Calculated properties

formula, space group, system, theory, remark, result
gas-phase reaction Sr(NMe2)2 → Sr(NMe2) + NMe2, -, -, PBE0-D3(BJ), not checked against measurements, bond dissociation enthalpy at 298 K 233.4 kJ/mol; reaction entropy at 298 K and 1 bar 172 J/(mol K)
scission of surface-bound CHNH into surface-bound CH and NH on the Ni/Si termination of NiSi(111), -, -, rev-vdW-DF2, -, C-N distance in the transition state (breaking bond) 2.16 Å; magnitude of the transition state's imaginary frequency (rigid slab) 430 cm-1; net Bader charge on the adsorbate in the transition state -2.18 e; zero-point correction to the forward barrier -0.10 eV
"Si-C bond breaking in the SiF₃-CH₂SiH₃ model cluster for SiC or SiCO (etchant: HF, solvent: water)", -, "3 extra explicit H2O, [etchant] = 1 M, associative pathway", DLPNO-CCSD(T)/CBS//B3LYP-D4 plus ωB97M-V/SMD solvation, this method missed its lab check; the change with temperature is unreliable, "log10 of the Eyring rate per bond in s⁻¹ (80 °C, 1 mol/L of etchant) -11.1"
Al₃Cu₂, No. 164, Cu on Al's site paired with one Al vacancy, DFT-PBEsol, the same calculation in r2SCAN missed its lab check on diffusion in compounds; its lowest form is Cu vacancy plus 2 × Cu on Al's site; a lower path may exist, "migration barrier (in the basal plane) 1.24 eV; activation energy of diffusion, formation plus migration (in the basal plane, stoichiometric crystal at 300 °C) 1.48 eV; migration barrier counted from the lowest metastable state on its path (in the basal plane) 0.61 eV; saddle-point energy relative to the unreconstructed defect (in the basal plane) 0.73 eV; migration barrier (along c) 1.24 eV; activation energy of diffusion, formation plus migration (along c, stoichiometric crystal at 300 °C) 1.48 eV"
corundum (Al₂O₃), -, "La_Al center, charge +2, spin 1, about C1 symmetry, nucleus: O with 3 Al at 1.87 to 1.95 Å, 1 O at 2.10 Å and 1 La at 2.23 Å, 2.1 Å from the atom with the most spin", DFT-HSE06, -, principal ¹⁷O hyperfine value (smallest in size) -5.81 MHz; principal ¹⁷O hyperfine value (middle in size) -6.05 MHz; principal ¹⁷O hyperfine value (largest in size) -99.6 MHz; core-polarization part of the isotropic ¹⁷O hyperfine coupling 26.2 MHz
C₂H₆(ads) → C₂H₅(ads) + H(ads) on the Cu(111) surface, -, -, rev-vdW-DF2, not checked against measurements, reaction energy (each species adsorbed separately) 0.91 eV
gas-phase dissociative electron attachment e⁻ + TiCp(NH2) → TiCp⁻ + NH2, -, -, PBE0-D3(BJ)//ωB97X-D3(BJ), not checked against measurements; a ground state's spin is unsure, thermochemical threshold energy at 0 K 3.81 eV
4H-SiC, No. 186, "Ptᵢ center, M_tot = 1 μ_B at q = -1, M_tot = 0 μ_B at q = -2", DFT-r2SCAN, this method missed its lab check, transition level above valence band (-1/-2) 2.59 eV; transition level below conduction band (-1/-2) 0.02 eV
a-InGaZnO₄ cooled at a rate of 270 × 10¹² K/s, -, "In atom (neighbours O at 2.05, 2.14, 2.17, 2.22 and 2.27 Å; nearest metal In at 3.22 Å; 4.26 Å from the defect) at an O vacancy (charge +1; the missing O was bonded to 3 In and 1 Ga; nearest metals In at 1.5 Å, In at 2.1 Å, In at 2.4 Å, Ga at 2.8 Å and In at 3.6 Å)", DFT-r2SCAN, a learned potential made the glass; this form is never the stable one in HSE06, net s spin on the atom (in its PAW sphere) 0.006 electrons; net p spin on the atom (in its PAW sphere) 0.003 electrons; net d spin on the atom (in its PAW sphere) 0.001 electrons
amorphous SiO₂ with 4.1×10¹⁴ OH/cm², -, "reaction O-[C3H9Si]* + MoF6 → O-MoF5* + [C3H9Si]F at a full inhibitor layer of (dimethylamino)trimethylsilane (bound by SiMe3(NMe2) + H* → SiC3H9* + C2H7N; 2.8 per nm²), less one molecule per cell,, supercell area of 1.45 nm²", optB88-vdW//r²SCAN+rVV10, not checked against measurements; an unconfirmed saddle; one patch of a glass that a learned potential made; the slab has a lower form, transition-state energy (relative to the separated reactants) 1.13 eV; activation barrier (from the adsorbed state) 1.65 eV
bare Ru(0001) slab, -, "TiCl4 adsorbed on a full inhibitor layer of butanethiol (bound by BuSH → C4H9S* + ½ H2; 5.7 per nm²), less one molecule per cell,, in-plane cell area 1.57 nm², pressure of the gas 10 Pa", transition-state theory on r²SCAN+rVV10, "not checked against measurements; each molecule is taken to wait as the bound ion; it binds more strongly between the inhibitors; the adsorbed precursor is ionized, so this holds only at about one per cell; with estimated vibrations", "log10 of the equilibrium fractional coverage by the intact molecule, ignoring reactions (250 °C) -2.7"
a-In–Ga–Zn–O with cation ratio In:Ga:Zn = 1:2:1, -, "In atom (neighbours O at 2.15, 2.16, 2.19, 2.22, 2.27 and 2.29 Å; nearest metal Ga at 2.99 Å; 7.05 Å from the defect) at an O vacancy holding one H (charge 0; as H on metal; the missing O was bonded to 1 In and 2 Ga; nearest metals Ga at 1.9 Å, Ga at 1.9 Å, Zn at 3.0 Å, Ga at 3.1 Å and Ga at 3.2 Å)", HSE06 on r²SCAN geometries, a learned potential made the glass; this form is never the stable one in HSE06, net s spin on the atom (in its PAW sphere) 0.005 electrons; net p spin on the atom (in its PAW sphere) 0.003 electrons; net d spin on the atom (in its PAW sphere) 0.001 electrons